YbLaH2O4 in Pm, ε_biax = -2.4% in the (100) plane
functional: DFT (r2SCAN)
remark: 4f levels left out
calculated smallest direct gap: 4.519 eV

BiU2N2 in I4/mmm, ε_biax = +2.4% in the (001) plane
functional: hybrid DFT (HSE06)
calculated band gap: 0.00 eV